Formula; Symmetry; Case; Functional; Remark; Energy relative to the rock-salt phase [meV/atom]
δ′-NbN; -; starting from the P63/mmc structure; r²SCAN; doubtful: it includes the strain energy of another functional's geometry; -217.4
BaS; P6_3/mmc, #194; starting from the NiAs-type structure; PET-OMAD-S (machine-learned potential); -; 97.26
h-MgO; -; -; LDA; doubtful: it includes the strain energy of another functional's geometry; 80.04
NaI; P63/mmc; -; PET-OMAD-S (machine-learned potential); doubtful: it includes the strain energy of another functional's geometry; 42.14